First-principles data

Crystal & Symmetry & System & Functional & Remark & Result \\
\hline
spinel CdIn2O4 & Fd-3m, no. 227 & - & HSE06@PBE & - & calculated widest band gap in the vicinity of the Fermi level 2.470 eV; calculated energy gap between occupied and unoccupied states 2.470 eV \\
AlNbO4 & Pnc2, no. 30 & Si(Al) center, substituted fraction x = 1/4 & DFT-r2SCAN & - & total spin magnetic moment of the cell 1 μB; maximum local spin moment 0.162 μB \\
SnSi2(11-20) slab & P3m1, no. 156 & film thickness: 8.2 Å, termination: H & DFT-PBEsol & - & electron affinity (EA) 3.50 eV \\
Ag2ZnSnO4 & C2/m, no. 12 & - & DFT-PBE & - & smallest interatomic separation 2.072 Å \\
CaLiAs & P-62m, no. 189 & - & PET-OMat-S (machine-learned potential) & - & heat of formation -1.06 eV/atom \\
IrPdGe & P4/nmm, no. 129 & neutral V(Ge) center, 24-atom supercell, elemental reference states & DFT (LDA) & doubtful: it includes the strain energy of another functional's geometry & ΔE_f 3.80 eV \\
M'-type YTaO4 & - & Cl(O) center (4-fold site), substituted fraction x = 1/16 & DFT-r2SCAN & - & total spin magnetic moment of the cell 1 μB; maximum local spin moment 0.211 μB \\
Ta2NbGe6 & C222 & (001) surface, 20.4 Å film & DFT-r2SCAN & - & N(E) within ~0.2 eV of E_F 0.534 states/eV per atom \\